Calculated properties

amorphous multicomponent oxide with In, Ga and Zn cations in a mole ratio of 1:4:1, nearest metal to an H on metal at an O vacancy holding one H (charge +1) | r²SCAN (remark: such values missed their lab check; a learned potential made the glass) | size of the quadrupole coupling C_Q of ⁷¹Ga (mean over 21 sites where that is Ga) 21.2 MHz | size of the quadrupole coupling C_Q of ⁷¹Ga (lowest of 21 sites where that is Ga) 11.3 MHz | size of the quadrupole coupling C_Q of ⁷¹Ga (highest of 21 sites where that is Ga) 28.4 MHz | scatter (1σ) of the size of the quadrupole coupling C_Q of ⁷¹Ga (over 21 sites where that is Ga) 4.9 MHz | size of the quadrupole coupling C_Q of ⁷¹Ga (mean over the 14 sites where it's bonded to 3 O and 1 H) 22.5 MHz | size of the quadrupole coupling C_Q of ⁷¹Ga (mean over the 7 sites where it's bonded to 4 O and 1 H) 18.7 MHz